r²SCAN predicts that KLi2Ba2H5Cl2 (I4/mmm, no. 139) has a total magnetic moment per atom of 0.00 μB/atom.